Compound, Symmetry, System, Theory, Result
GaNa₂LuS₄, I4̄, keeping the LuAg₂GaS₄ lattice, PET-OMat-S (machine-learned potential), lowest optical phonon at the zone centre (negative if imaginary) 45.47 cm⁻¹
Sc₄S₄TeSe, Imm2, -, r2SCAN+D3(BJ), mean electronic relative permittivity 4.846; long-wavelength refractive index (mean over directions) 2.201
PbHg4S3Se2, C2/m, -, PET-OMat-S (machine-learned potential), volume 24 Å³ per atom
NiRhWV, Pmmm, -, HSE12, density of states within about 0.2 eV of the Fermi level 0.390 states/eV per atom; mean Fermi velocity 6.778 10⁵ m/s; shear modulus (Hill average) 130.8 GPa; Young's modulus (Hill average) 340.1 GPa; Poisson's ratio (Hill average) 0.300; longitudinal speed of sound in a polycrystal 6.007 km/s